Calculations on titanium at the asymmetric Σ9 (111)/(-1-15)[1-10] tilt boundary in face-centered cubic copper (one Cu atom replaced by solute per 1.00 nm² of GB, 1.0 Å from the boundary plane) with r2SCAN (remark: this method missed its lab check) yield a dopant or impurity segregation energy, bulk Cu substitutional site as zero (negative if trapped) of -0.26 eV.